DFT results

Formula	Case	Theory	Force pulling the I back (at 20.59 fs) [eV/Å]	Force pulling the I back (at 42.59 fs) [eV/Å]	Force pulling the I back (at 71.19 fs) [eV/Å]	Force pulling the I back (at 104.19 fs) [eV/Å]	Force pulling the I back (at 150.39 fs) [eV/Å]
Si(100)-(2×1), with one H on each dimer atom, then modified (H replaced by I: 1.7 per nm²)	recoil ejection of I from the surface, kick along the outward normal to the I atom, which has 1 I-Si bond to the surface and is outermost, 1.18 nm² cell at 0 K, one trajectory after a recoil of 4.348 eV	r²SCAN molecular dynamics	1.83	1.95	1.78	1.33	0.43